DFT results

Compound	Space group	Case	Method	Remark	Result
SiI3OCH(CH2N(CH3)2)(CH3) adsorbed on Si-terminated NiSi2(111)	-	-	detailed balance with unit sticking on r2SCAN+rVV10//rev-vdW-DF2	the same calculation in rev-vdW-DF2 missed its lab check on binding energies	log10 of the desorption rate constant in s⁻¹ (200 °C) 5.1; log10 of the desorption rate constant in s⁻¹ (300 °C) 7.6; log10 of the desorption rate constant in s⁻¹ (400 °C) 9.4
hydroxylated (101) surface of α-cristobalite SiO₂, 4.9 OH nm⁻², all single silanols	-	reaction O-Hf(NEtMe)3* + H2Se → O-Hf(NEtMe)2(SeH)* + HNEtMe (co-reactant's ligand exchange; following O-H* + Hf(NEtMe)4 → O-Hf(NEtMe)3* + HNEtMe; the grafted Hf is bonded to one O and one OH of the surface), periodic surface cell, 1.63 nm²	RPBE//r2SCAN+rVV10	not checked against measurements; includes a rearrangement after desorption; other bonds change too	desorption energy of the gaseous product -2.03 eV
a-InGaZnO₄ cooled at a rate of 3 × 10¹² K/s	-	O atom (bonded to 2 Ga and 1 Zn; 2.92 Å from the defect) at an O vacancy holding two H (charge +2; as one H on metal and a hydroxyl; the missing O was bonded to 2 In, 1 Ga and 1 Zn; nearest metals Ga at 1.9 Å, Zn at 2.1 Å, In at 2.3 Å, In at 2.5 Å and Zn at 3.3 Å)	r2SCAN	not checked against measurements; a learned potential made the glass; without the cell's charged background, about 0.2 eV higher per unit of positive charge; with the core hole its sign may differ	initial-state O 1s binding-energy shift (relative to its element's mean in the defect-free film) 0.34 eV; initial-state O 1s binding-energy shift (relative to the same atom without the defect) 0.07 eV
free pair of neutral potassium and cobalt atoms	-	head-on impact, CM-frame energies, lowest electronic state obtained	scalar-relativistic PBE0	not checked against measurements	distance of closest approach (at 1 eV) 1.923 Å; distance of closest approach (at 3 eV) 1.684 Å; distance of closest approach (at 10 eV) 1.404 Å; distance of closest approach (at 30 eV) 1.161 Å; distance of closest approach (at 100 eV) 0.899 Å; distance of closest approach (at 300 eV) 0.693 Å
gaseous Si(CF3)F2	-	name: difluoro(trifluoromethyl)silicon	ωB97X-D3(BJ)	-	Si-C distance 1.951 Å; Si-F distance (center to ligand) 1.590 Å; C-Si-F angle 106 degrees; F-Si-F angle 108 degrees
η2-CuAl	C2/m	-	rev-vdW-DF2	-	harmonic enthalpy of formation at 298 K -0.220 eV/atom
clean Ru(0001) surface	-	As atom (bonded to 3 H, and to Ru of the surface) of intact adsorbed AsH3, adsorption density 0.99 nm⁻²	r2SCAN ΔSCF on r2SCAN+rVV10 geometries	its lab check passed, but had no case like this; its calibration, in a metal, may not carry over; at best metastable, as a reacted form is lower	core-level As 3d5/2 binding energy (from the Fermi level, calibrated to one measured line) 42.47 eV
reaction IrCp(CO)2* + O* → Ir(cyclo[CCHCHCHCH])(CO)2* + OH* on Ir(211)	-	-	rev-vdW-DF2	this method missed its lab check; a pose with a barely broken bond is lower	activation barrier from the separately adsorbed reactants 2.16 eV
the gas-phase reaction ZnMe(NHMe) → ZnHMe + HN=CH2	-	-	PBE0-D3(BJ)	not checked against measurements	reaction enthalpy at 298 K 128.6 kJ/mol; reaction entropy at 298 K and 1 bar 122 J/(mol K)
a-In-Ga-O (cation ratio In:Ga = 1:5)	-	H atom (neighbours Ga at 1.59 Å (which has 4 O); nearest O at 2.51 and 2.52 Å) at an O vacancy holding two H (charge 0; as two H on metals; the missing O was bonded to 1 In and 3 Ga; nearest metals Ga at 2.1 Å, Ga at 2.1 Å, In at 2.3 Å, Ga at 2.8 Å and In at 3.5 Å)	LAK on r2SCAN geometries	such values missed their lab check, which had only other elements; a learned potential made the glass	quadrupole coupling C_Q of ²H 0.066 MHz; field-gradient asymmetry η 0.06
reaction Ti(CH3CH(CH3)O)4* → Ti(CH3CH(CH3)O)3(CH3C(CH3)O)* + H* on Al-terminated Al3Ti(110) precovered with 5.9 CH3 per nm²	-	cell cross-section 1.87 nm^2	harmonic transition-state theory on rev-vdW-DF2	this method missed its lab check on clean surfaces' barriers; an adsorbed state may be short-lived; the barrier may be too low, as DFT didn't follow the whole path; may be too fast, as any rise to the separated fragments isn't counted	log10 of the forward rate constant in s⁻¹ (200 °C) -9.1; log10 of the forward rate constant in s⁻¹ (300 °C) -6.2; log10 of the forward rate constant in s⁻¹ (400 °C) -4.2
GaN(10-10), with one NH2 on each top Ga and one H on each top N	-	reaction N-GaMe2* + H → N-GaMe(CH2)* + H2 (hydrogen abstraction by a radical; following N-H* + GaMe3 → N-GaMe2* + CH4; the grafted Ga is bonded to one N and one NH2 of the surface), 0.99 nm² cell	rev-vdW-DF2//r2SCAN+rVV10	not checked against measurements	activation barrier (from the adsorbed state) 0.23 eV; transition-state energy (relative to the separated reactants) 0.02 eV; reverse barrier (from the adsorbed products) 0.34 eV; overall barrier (largest rise from any state to a later one, desorption included) 0.23 eV
an extra Cl atom in amorphous Ti37Al27C36	-	mean over cells, no tunneling	r2SCAN + harmonic transition-state theory	not checked against measurements; a site's energy may be too low, if the glass itself settled; a most stable site has a host atom moved to another place, and a lower one may have been missed; mostly host atoms move at a saddle, so the prefactor is poor; for H in metallic glasses such barriers are mostly above the measured ones; a learned potential made the glass; may be off by several orders of magnitude	log10 of the diffusivity in m²/s (25 °C) -48.2; log10 of the diffusivity in m²/s (100 °C) -39.9; log10 of the diffusivity in m²/s (400 °C) -25.3
amorphous multicomponent oxide with In, Ga and Zn cations in a mole ratio of 2:1:1	-	Ga atom (neighbours O at 1.83, 1.84 and 1.88 Å; nearest metal Zn at 2.89 Å; 1.74 Å from the defect) at an O vacancy (charge +1; the missing O was bonded to 1 In, 1 Ga and 1 Zn; nearest metals Ga at 1.7 Å, In at 1.9 Å, Zn at 2.0 Å, Ga at 3.2 Å and Zn at 3.5 Å)	LAK on r2SCAN geometries	not checked against measurements; a learned potential made the glass; the isotropic part lacks core polarization; this form is never the stable one in HSE06	isotropic ⁶⁹Ga hyperfine coupling 728 MHz; principal ⁶⁹Ga hyperfine value (smallest in size) 683 MHz; principal ⁶⁹Ga hyperfine value (middle in size) 685 MHz; principal ⁶⁹Ga hyperfine value (largest in size) 817 MHz
clean Cu(111) surface	-	C atom (bonded to H and 2 C; one of 3 alike) of intact adsorbed benzaldehyde, adsorption density 1.14 nm⁻²	RPBE ΔSCF on r2SCAN+rVV10 geometries	not checked against measurements	core-level C 1s binding-energy shift (relative to C bonded to H and 2 C in gaseous benzaldehyde, 1.39 and 1.39 Å from its heavy neighbours, after adding the adsorbate-free surface's work function) -1.79 eV
SiO₂ layer on Si(001) (model no. 3)	-	Si dangling bond (backed by three Si, a centre of the Pb family) with added H near the interface, d_int = 0.9 Å (in Si, from interface #1)	HSE06	one site in one model; a lower structure may be missing; this method missed its lab check	binding energy (positive if bound) relative to a free H atom (charge 0 before and after) 3.44 eV; binding energy (positive if bound) relative to a free H atom (Fermi level at the VBM of Si) 3.44 eV; binding energy (positive if bound) relative to a free H atom (Fermi level at mid-gap of Si) 3.44 eV; binding energy (positive if bound) relative to a free H atom (Fermi level at the CBM of Si) 3.16 eV
vacant O site with 2 N occupying 2 adjacent O sites, near the amorphous HfO₂/amorphous In₃GaZn₂O₈ interface	-	0.1 Å deep in a-HfO₂, measured from interface 1	HSE06	one site in one model; the defect moves or rebonds away from this site	net spin moment (charge state 0) 0.00 μB
adsorbed SiI₃ on Si–Ti-terminated C54-TiSi₂(131) (lattice constants ordered a < b < c)	-	-	optB88-vdW//rev-vdW-DF2	the same calculation in rev-vdW-DF2 missed its lab check; some starts fell apart, so it may be short-lived	formation energy (against HI(g), SiH4(g) and H2(g)) -4.93 eV
polar orthorhombic (Pca21) HfO2 with Al on 6.25% of the cation sites, Ce on 3.12% of the cation sites and compensating vacancies on 1.56% of the O sites	-	stress-free, one quasi-random Hf29Al2CeO63 cell, uniform polarization reversal with the polar and spacer layers swapping roles	r2SCAN+rVV10	not checked against measurements; another path to the same state is lower	switching barrier 78.4 meV per formula unit
Sc,Ta co-doped antipolar orthorhombic Pbca Hf₀.₅Zr₀.₅O₂ with 6.25% Sc and 6.25% Ta on the cation sites	-	zero pressure, one Hf₁₄Zr₁₄Sc₂Ta₂O₆₄ SQS	LDA	not checked against measurements	shortest edge of the pseudocubic cell 4.953 Å; middle edge of the pseudocubic cell 5.005 Å; longest edge of the pseudocubic cell 5.181 Å
gaseous Si(nBu)Cl2	-	name: butyldichlorosilicon	ωB97M-V without VV10//ωB97X-D3(BJ)	-	dipole moment 2.42 D
HfF4(100) with one added HfF4 unit	-	reaction HfCl3* + F* + SiCl4(g) → HfCl4* + SiFCl3(g) at the added Hf atom (originally bonded to 6 F), 1.52 nm² cell	rev-vdW-DF2//r2SCAN+rVV10	not checked against measurements; a state may be metastable	reaction energy of the ligand's uptake -0.14 eV
H/Si(100)-(2×1) at 1 ML coverage (one H on each dimerized Si)	-	band of the bend of SiH bonded to three Si (4 modes per cell) at the reacting site before the step Si-H* + HfI4 → Si-HfI3* + HI, supercell cross-section 1.2 nm²	rev-vdW-DF2	-	harmonic wavenumber (intensity-weighted mean) 592 cm-1
COH* → CO* + H* on the Mo/N-terminated β-Mo₂N(001) surface	-	-	rev-vdW-DF2	-	O-H distance in the transition state (breaking bond) 1.36 Å; magnitude of the transition state's imaginary frequency (rigid slab) 1426 cm-1; net Bader charge on the adsorbate in the transition state -1.05 e; zero-point correction to the forward barrier -0.18 eV
gaseous GeI3	-	name: triiodogermyl radical	B2GP-PLYP-D3(BJ)//ωB97X-D3(BJ)	not checked against measurements; probably a little low, as the bonds to iodine come out too short	vertical electron affinity 2.90 eV; anion vertical detachment energy 3.95 eV
amorphous In-Ga-Zn oxide (In:Ga:Zn = 2:1:3)	-	13 O atoms (those within 4 Å of the defect) at an O vacancy holding one H (charge -1; as H on metal; the missing O was bonded to 1 In, 1 Ga and 2 Zn; nearest metals In at 1.9 Å, Ga at 1.9 Å, Zn at 2.4 Å, Zn at 2.4 Å and Zn at 3.4 Å)	r2SCAN	not checked against measurements; a learned potential made the glass; it may ionize in a larger cell; metals trap two of the electrons, and in HSE06 such forms are almost never as stable as charge +1; without the cell's charged background, about 0.2 eV higher per unit of positive charge	mean initial-state O 1s binding-energy shift (relative to the same atoms without the defect) -0.10 eV
gas-phase dissociation CF3COMe → CH3C(O)CF2 + F	-	parent molecule: 1,1,1-trifluoroacetone	r2SCAN-D4//ωB97X-D3(BJ)	not checked against measurements	bond dissociation energy at 0 K 4.72 eV
gaseous SiH2I	-	name: iodosilyl radical	binary-encounter-Bethe (BEB) theory on Hartree-Fock orbitals with an ωB97M-V threshold	not checked against measurements	total electron-impact ionization cross section at 10 eV 0.265 Å²; total electron-impact ionization cross section at 12 eV 1.09 Å²; total electron-impact ionization cross section at 15 eV 2.82 Å²; total electron-impact ionization cross section at 20 eV 5.28 Å²; total electron-impact ionization cross section at 30 eV 8.10 Å²; total electron-impact ionization cross section at 50 eV 9.57 Å²
surface reaction CH₂CHC(O)CCHC(ads) + O(ads) → CHCHC(O)CCHC(ads) + OH(ads) on Mo(110)	-	-	rev-vdW-DF2	this method missed its lab check	activation barrier from the separately adsorbed reactants 1.41 eV
B adatom on free-standing monolayer 2H-WSe₂	-	-	r2SCAN+rVV10 with spin–orbit coupling	the same atoms are lower as another defect; such values missed their lab check	transition level above valence band (+1/0) 0.56 eV; transition level below conduction band (+1/0) 0.85 eV; transition level relative to the vacuum level (+1/0) -4.53 eV; transition level above valence band (0/-1) 1.46 eV; transition level below conduction band (0/-1) -0.05 eV; transition level relative to the vacuum level (0/-1) -3.63 eV
thermal ALD of Mo₃Si on Si-terminated Mo₃Si(110) using Mo(C₆H₆)₂ and then SiH₂Cl₂	-	doses: 10 Pa for 2 s then 100 Pa for 10 s, with 5 s purges	a mean-field microkinetic model on RPBE//rev-vdW-DF2 (worse than guessing on published processes)	this model missed its lab check; the model has no sink for the precursor's carbon, so any that stays limits growth; no growth of Mo3Si; that may be false, as this functional puts deposition too far uphill	net Mo growth per cycle (100 °C) 0.00 atoms/nm²; net Si growth per cycle (100 °C) 0.00 atoms/nm²; net Mo growth per cycle (200 °C) 0.00 atoms/nm²; net Si growth per cycle (200 °C) 0.00 atoms/nm²; net Mo growth per cycle (300 °C) 0.00 atoms/nm²; net Si growth per cycle (300 °C) 0.00 atoms/nm²
the gas-phase dissociative ionization e⁻ + GeBrI2 → GeI2 + Br⁺ + 2 e⁻	-	-	PBE0-D3(BJ)//ωB97X-D3(BJ)	not checked against measurements	thermochemical threshold energy at 0 K 13.53 eV